Computed values

compound	case	functional	remark	piezoelectric modulus e33 [C m⁻²]	piezoelectric modulus e31 [C m⁻²]	piezoelectric modulus e32 [C m⁻²]	piezoelectric modulus e15 [C m⁻²]	piezoelectric modulus e24 [C m⁻²]
B-doped polar orthorhombic HfO2 (Pca2₁) with B on 12.5% of cation sites and charge-compensating vacancies on 3.12% of O sites	stress-free, one quasi-random Hf28B4O62 cell, single domain, axis 1 the long one and 3 along the polarization as counted from fluorite	DFT (LDA)	not checked against measurements	-0.85	-0.94	-0.69	-0.18	0.35